DFT-HSE06 gives InB4P4Sb in I-4, tetragonal (with the lattice vectors of GaB4P4Sb) a theoretical E_gap of 1.66 eV. DFT-HSE06 gives LiPbBr3 in P21/m a theoretical E_gap of 3.97 eV.